Calculated properties

r2SCAN+rVV10 run on Sr3PbS4 (Pm-3m) finished: mean mass of the heavier carrier = 0.24 mₑ